Within B3LYP-D4/C-PCM, the second transition state in the aqueous oxidation of the Si-H bond of Si(SiH3)3-H (a cluster model of silicon) by HO2⁻ (1 further explicit water, etchant at 1 mol/L, multistep oxidation; at this point: H-O forms, Si-H breaks and O-O breaks) is found to have a Si–H(leaving group) distance of 1.601 Å and an imaginary frequency magnitude of 691 1/cm.
the transition state in the aqueous cleavage of the Si-H bond of Si-H at a corner of a ten-atom cage cut from silicon and capped with H, as on a (111) face (a cluster model of silicon) by HF2⁻ with NH4⁺ (3 further explicit waters, etchant at 1 mol/L, its parts already together, direct path with no adduct; at this point: Si-F forms, Si-H breaks and H transfer) was studied in B3LYP-D4/C-PCM, where its Si–H(leaving group) distance equals 1.726 Å, its imaginary frequency magnitude equals 434 1/cm, its length of the forming Si–F bond equals 1.713 Å and its angle between the incoming and leaving groups at the reaction center equals 81 deg.
Within B3LYP-D4/C-PCM, the second intermediate in the aqueous cleavage of the Si-H bond of SiH-H on an edge of a ten-atom cage cut from silicon and capped with H, as on a (100) face (a cluster model of silicon) by OH⁻ with N(CH3)4⁺ (3 further explicit waters, etchant at 1 mol/L, its parts already together, associative path; at this point: with the bond broken and a new group on the center) is found to have a Si–H(leaving group) distance of 3.471 Å, a new-bond length d(Si–O) of 1.652 Å and an angle between the newly bound group and the leaving group at the reaction center of 35 deg.
the homogeneous gas-phase protolytic reaction between SiH(CH₃)₃ and PH₃ producing CH₃Si(CH₃)₂PH₂ and H₂ was studied in ωB97X-D3(BJ), where its length of the reacting Si–H bond in the first reactant equals 1.49 Å, its Mayer bond order of the reacting Si-H bond in the first reactant equals 0.94, its Hirshfeld charge of Si in the first reactant equals 0.36 e, its bond distance d(H–P) (reactant 2, reacting bond) equals 1.42 Å and its H–P Mayer bond order in the second reactant (reacting bond) equals 0.98.
the intermediate in the aqueous oxidation of the Si-H bond of Si(SiH3)2F-H (a cluster model of silicon) by H2O2 with NH3 (3 further explicit waters, etchant at 1 mol/L, its parts already together, multistep oxidation; at this point: adduct) was studied in B3LYP-D4/C-PCM, where its Si–H(leaving group) distance equals 1.490 Å, its new-bond length d(Si–O) equals 1.885 Å and its angle between the newly bound group and the leaving group at the reaction center equals 89 deg.
the first intermediate in the aqueous cleavage of the Si-H bond of SiH(NH2)2-H (a cluster model of hydrogen-rich nitride or polysilazane) by HF (3 further explicit waters, etchant at 1 mol/L, associative path; at this point: adduct) was studied in B3LYP-D4/C-PCM, where its Si–H(leaving group) distance equals 1.482 Å, its new-bond length d(Si–F) equals 1.738 Å and its angle between the newly bound group and the leaving group at the reaction center equals 93 deg.
Within ωB97X-D3(BJ), the gas-phase insertion SiH2Cl2 + GeH2 → GeH3SiHCl2 is found to have a length of the reacting Si–H bond in the first reactant of 1.47 Å, a Mayer bond order of the reacting Si-H bond in the first reactant of 0.94 and a Hirshfeld charge of Si in the first reactant of 0.35 e.
Within B3LYP-D4/C-PCM, the second transition state in the aqueous cleavage of the Si-H bond of SiH2(GeH3)-H (a cluster model of SiGe) by NH2O⁻ (3 further explicit waters, etchant at 1 mol/L, associative path; at this point: Si-H breaks and H transfer) is found to have a Si–H(leaving group) distance of 2.086 Å and an imaginary frequency magnitude of 708 1/cm.